* Mn4Be3S6Se (R3m): PET-OMat-S (machine-learned potential) bulk modulus B_0 54 GPa
* CdSnCl6 (R-3, rhombohedral): GGA-PBEsol bulk modulus B_0 26 GPa
* Tl2PBi (I-42d, tetragonal): PET-OMAD-S (machine-learned potential) bulk modulus B_0 38 GPa
* ordered Ca0.2Sr0.8O (C2/m, monoclinic): rigid-ion Morse (force field) bulk modulus B_0 82 GPa
* Ni9ZnBi2 (P4/mmm), on the lattice of Ni9ZnSb2: SevenNet-0 (machine-learned potential) bulk modulus B_0 192 GPa
* ordered SrIn0.5Ga1.5Ag2 (P-4m2, tetragonal): PET-OMAD-S (machine-learned potential) bulk modulus B_0 60 GPa
* BeCdGeO4 (I-4, tetragonal): SevenNet-0+D3(BJ) (machine-learned potential) bulk modulus B_0 92 GPa
* HfSn4Se10 (P-3m1, trigonal): SevenNet-l3i5+D3(BJ) (machine-learned potential) bulk modulus B_0 32 GPa
* ordered Ba0.5Sr0.5ZrO3 (Pmm2, orthorhombic): rigid-ion Morse (force field) (remark: doubtful) bulk modulus B_0 181 GPa
* TiTa2W8 (C2/m, monoclinic): GGA-PBEsol bulk modulus B_0 278 GPa
* Y2Cu2Te (P-6m2): PET-OMat-S (machine-learned potential) bulk modulus B_0 68 GPa
* TiNi6Pb (P4/mmm, tetragonal), in the TiNi6Ge lattice: GGA-PBEsol bulk modulus B_0 293 GPa